Calculated properties

formula & symmetry & functional & excess enthalpy over a mechanical mixture of I4/mmm Sr2SiO4 and I4/mmm Sr2GeO4 [meV atom⁻¹] \\
\hline
ordered Sr2Si0.5Ge0.5O4 & #65 & AM05 & -0.597 \\